We ran r2SCAN + Boltzmann transport with a constant relaxation time on CuAu-type NaBi (at the r2SCAN equilibrium geometry) (remark: this method missed its lab check on Hall coefficients for a constant mean free path; without dispersion, so weakly bound layers or chains may lie too far apart; the lattice has imaginary phonons at 295 K in one or more functionals; a component's sign depends on the scattering that is assumed; so anisotropic that a polycrystal's value can lie far from the mean) and found that its weak-field ordinary Hall coefficient at 295 K with the magnetic field along the a axis is 1.11 ×10⁻¹⁰ m³/C, its normal Hall coefficient at 295 K in a weak magnetic field parallel to c (negative for n-type conduction) is -0.159 ×10⁻¹⁰ m³/C and its orientation-averaged normal Hall coefficient at 295 K (low field, negative for n-type conduction) is 0.690 ×10⁻¹⁰ m³/C. We ran r2SCAN+rVV10 on the Pt(110) surface carrying 1.1 adsorbed chlorine atoms per nm², with no termination before adsorption (0.87 nm² surface cell) (remark: its electronic state is in doubt; r2SCAN+rVV10's magnetism here may be an artefact; this method missed its lab check on level shifts) and found that its work function is 5.51 eV and its Δφ vs. the unmodified surface is 0.17 eV. When an O atom (bonded to 1 Ga and 2 Zn; 3.56 Å from the defect) at interstitial H (charge +1; as a hydroxyl; nearest metals Ga at 2.4 Å, Ga at 2.5 Å, Ga at 2.5 Å, Ga at 2.7 Å and In at 3.2 Å) in amorphous In-Ga-Zn oxide (In:Ga:Zn = 1:3:2) is calculated with LAK on r2SCAN geometries (remark: such values missed their lab check; a learned potential made the glass), the electric quadrupole coupling constant C_Q of the O-17 nucleus is 4.74 MHz. When Hf3Ge2 [P4/mbm] (r2SCAN structure) is calculated with LAK + Boltzmann transport with a constant mean free path (remark: the same calculation in r2SCAN missed its lab check), the apparent Hall density at T = 295 K based on the magnitude of the average RH is 4.16 ×10²² cm⁻³ and the Hall mobility at 295 K normalized to a 1 nm mean free path is 0.916 cm2/V·s. We ran LAK on r2SCAN geometries on a Zn atom (bonded to 4 O; 3.73 Å from the defect) at interstitial H (charge -1; as a hydroxyl; nearest metals Ga at 2.5 Å, In at 2.6 Å, Zn at 2.8 Å, In at 3.0 Å and In at 3.1 Å) in underdense amorphous InGaZnO₄ of density 5.24 g/cm³ (remark: such values missed their lab check; a learned potential made the glass; metals trap two of the electrons, and in HSE06 such forms are almost never as stable as charge +1) and found that its QCC C_Q for Zn-67 is 20.8 MHz. We ran r2SCAN on polar orthorhombic (Pca21) HfO2 with Mg on 3.12% of the cation sites and compensating vacancies on 1.56% of the O sites ((111) film at +1% biaxial strain, one quasi-random Hf31MgO63 cell, uniform polarization reversal through the tetragonal structure) (remark: not checked against measurements; the tetragonal structure is distorted) and found that its ferroelectric switching barrier is 61.5 meV per formula unit, its energy difference between the reversed and initial states at fixed dopant positions is 8.3 meV per formula unit and its Ps = ΔP/2 along the c axis is 45.9 μC/cm². We ran HSE06 on r2SCAN geometries on an In atom (bonded to 6 O; 2.64 Å from the defect) at interstitial H (charge +1; as a hydroxyl; nearest metals Ga at 2.4 Å, In at 2.6 Å, In at 2.9 Å, In at 3.1 Å and In at 3.3 Å) in non-crystalline In–Ga–Zn oxide with [In]:[Ga]:[Zn] = 10:1:1 (remark: such values missed their lab check, which had only other elements; a learned potential made the glass; includes a lasting rearrangement of the glass) and found that its ¹¹⁵In nuclear quadrupole coupling constant (C_Q) is -261 MHz. We ran PBEsol on HSE06 geometries on the O-vacancy pair (Oᵢ–V_Si) in 4H-SiC (4H polytype, charge +1, spin 1/2, on the hexagonal site of Si, about Cs symmetry, nucleus: Si with 4 C at 1.87 to 1.98 Å, 3.15 Å from the atom with the most spin) (remark: a lower, rearranged state exists; the isotropic part lacks core polarization) and found that its ²⁹Si a_iso is 2.65 MHz and its anisotropic ²⁹Si hyperfine constant b (A∥ = a + 2b) is -0.39 MHz. We ran LAK on r2SCAN geometries on an In atom (bonded to 5 O at 2.07 to 2.22 Å) in non-crystalline In–Ga–Zn oxide with [In]:[Ga]:[Zn] = 2:1:1 (defect-free, melt-quenched sample 1) (remark: such values missed their lab check, which had only other elements; a learned potential made the glass) and found that its ¹¹⁵In nuclear quadrupole coupling constant (C_Q) is -129 MHz. We ran rev-vdW-DF2 on atomic hydrogen on the silicon-terminated (112) face of tetragonal MoSi₂ precovered with oxygen at 12.1 atoms/nm² (surface cell area 1.24 nm²) (remark: the surface itself rearranges; the layer has a lower arrangement that the search missed; may include a further rebuilding of the surface) and found that its closest H(ads)–Mo(surf) contact is 1.78 Å and its closest H(ads)–Si(surf) contact is 1.79 Å. We ran optB86b-vdW on a bilayer of MoSSe (Se-Mo-S from the bottom) on WSe2 in AbA AbA stacking (sites lettered from the bottom, anions in capitals, strained to a common lattice) (remark: not checked against measurements; sensitive to the choice of valence shells) and found that its total energy referenced to the AbA BcB-stacked structure is 68.98 meV per unit cell and its d_int (distance between the layers' facing atomic planes) is 3.801 Å. We ran optB88-vdW//rev-vdW-DF2 on C6H6 adsorbed on Si-terminated tetragonal WSi2(112) (remark: the same calculation in rev-vdW-DF2 missed its lab check on binding energies) and found that its adsorption free energy in the harmonic approximation at 200 °C and 10 Pa is 0.30 eV, its adsorption free energy in the harmonic approximation at 300 °C and 10 Pa is 0.56 eV and its adsorption free energy in the harmonic approximation at 400 °C and 10 Pa is 0.82 eV. We ran r2SCAN on an O atom (bonded to 2 In and 2 Zn; 2.63 Å from the defect) at an O vacancy holding two H (charge 0; as two H on metals; the missing O was bonded to 4 In; nearest metals In at 2.1 Å, In at 2.2 Å, In at 2.2 Å, In at 2.3 Å and Zn at 3.5 Å) in amorphous indium zinc oxide with an atomic In:Zn ratio of 1:1 (remark: not checked against measurements; a learned potential made the glass; with the core hole its sign may differ) and found that its O 1s binding energy shift in the initial-state approximation, relative to the O mean in the pristine film is 0.24 eV and its defect-induced initial-state shift in the O 1s binding energy of the same atom is 0.12 eV. When the gas-phase reaction HfCpCl3 + Si(OH)3(Si(OH)3) → Hf(Si(OH)3)CpCl2 + SiCl(OH)3 (second reactant: a molecular model of an oxygen vacancy, which is an Si-Si bond; surface modeled: silica) is calculated with r2SCAN-D4//ωB97X-D3(BJ) (remark: not checked against measurements), the heat of reaction ΔH at 298 K is 78.9 kJ/mol. When an isolated K⁰–Se⁰ atom pair (energy: CM frame, scattering: classical, potential: repulsive part, state: lowest found) is calculated with scalar-relativistic r2SCAN (remark: not checked against measurements), the transport cross-section σtr at E = 100 eV is 4.01 Å², the transport cross-section σtr at E = 300 eV is 2.36 Å², the transport cross-section σtr at E = 1000 eV is 1.14 Å² and the transport cross-section σtr at E = 3000 eV is 0.555 Å². When the reaction Zr* + 4 F* + 2 Hacac(g) → Zr vacancy + ZrF2(acac)2(g) + 2 HF(g) at a top Zr atom (originally bonded to 6 F) on β-ZrF4(100) (1.54 nm² cell) is calculated with HSE06-D3(BJ)//r2SCAN+rVV10 (remark: r2SCAN+rVV10 missed its lab check on which materials etch), the net reaction energy per atom removed is 2.67 eV. We ran rev-vdW-DF2 on the band of the Ge-H stretch of GeH bonded to three Ge (3 modes per cell) at the reacting site before the step O-H* + HfCl4 → O-HfCl3* + HCl on Ge(100)-(2×1) with 0.5 ML OH and 0.5 ML H (one of each on every dimer, OH all on one side of the row) (cell area 1.3 nm²) and found that its mean harmonic wavenumber weighted by IR intensity is 1978 cm⁻¹. When Nb-site Ru in NbC [Fm3̄m] is calculated with r2SCAN (remark: not checked against measurements), the solution energy of Ru relative to bulk Ru and bulk Nb is 3.20 eV. We ran r2SCAN+rVV10 on the reaction AsH3(g) → AsH2* + H* (dissociative adsorption) at two bonded surface atoms (bare Si and bare Si) on Si(110) surface with all other surface sites capped by H (1.25 nm² surface cell) (remark: not checked against measurements) and found that its binding energy before reaction (negative if bound) is -0.83 eV and its E(product) − E(separated reactants) is -2.57 eV. We ran rev-vdW-DF2 on the Ni/Si-terminated NiSi(010) surface with an adsorbed CH₂CHCH₂ layer (lattice constants b < a < c) (surface cell area 1.16 nm²) and found that its Φ(θ = 0.9 nm⁻²) is 4.51 eV, its mean Bader charge per adsorbate at 0.9 per nm² is -1.73 e, its Φ(θ = 2.6 nm⁻²) is 3.80 eV, its mean Bader charge per adsorbate at 2.6 per nm² is -1.64 e, its Φ(θ = 3.5 nm⁻²) is 4.24 eV and its mean Bader charge per adsorbate at 3.5 per nm² is -1.42 e. When MoCl5 adsorbed on a full inhibitor layer of butylamine (bound by BuNH2 → C4H11N*; 1.7 per nm²), less one molecule per cell, on amorphous Si3N4 with 4.3 NH2 and 4.3 NH per nm² (1.16 nm² cell, gas at 10 Pa) is calculated with transition-state theory on r2SCAN+rVV10 (remark: not checked against measurements; a better pose may have been missed; one patch of a glass that a learned potential made; the slab has a lower form; with estimated vibrations), the log10(equilibrium coverage) of the molecularly adsorbed species at 400 °C, as a fraction of sites and with reactions neglected is -1.1. We ran HSE06-D3(BJ)//r2SCAN+rVV10 on tricarbonyl(trimethylenemethane)ruthenium adsorbed on a full inhibitor layer of butanoic acid (bound by nPrCOOH + OH* → C4H7O2* + H2O; 0.7 per nm²) on methylated amorphous SiO2 (a model of SiOCH), with 2.8 Si-CH3 and 1.4 OH per nm² (1.45 nm² cell) (remark: not checked against measurements; one patch of a glass that a learned potential made; the slab may have a lower form) and found that its molecular adsorption energy (negative if bound) is -0.63 eV. When hexagonal close-packed Zr (at the r2SCAN equilibrium geometry) is calculated with HSE06, the resistivity–mean free path product for transport along a, constant-λ approximation is 16.6 ×10⁻¹⁶ Ω m², the ρλ along the c axis at constant λ is 13.2 ×10⁻¹⁶ Ω m² and the resistivity × mean free path (constant MFP, based on direction-averaged conductivity) is 15.3 ×10⁻¹⁶ Ω m². We ran r2SCAN on a-InGaZnO (In:Ga:Zn = 4:1:1) with one O atom replaced by N (charge +1, as N bonded to an O, with O bonded to In at 2.14 Å, In at 2.24 Å, and N bonded to Ga at 1.91 Å, Zn at 2.08 Å, In at 2.27 Å) (remark: a learned potential made the glass) and found that its O–N distance is 1.537 Å, its highest harmonic vibrational frequency of the defect atoms (host fixed) is 773 cm⁻¹, its Bader effective charge of that O is -0.91 e and its Bader effective charge of that N is -0.91 e.